Computed values

r2SCAN+rVV10 run on O-covered Au(111) at a coverage of 27.5 O atoms/nm², starting from the clean surface, 0.87 nm² cell (remark: a rebuilt layer, which a real surface needn't reach; from a provisional projection) finished: average back-bond ICOHP to Au before surface modification (bonds that stay intact, surface Au that receives 4 added O) = -0.70 eV, mean ICOHP of the intact Au–Au back bonds after modification, for surface Au bonded to 4 added O = -0.10 eV